With HSE03, we obtain for tetragonal Ca2Sn2AsP [#99] an electronic density of states near the Fermi level (within about 0.2 eV) of 0.211 states/eV per atom.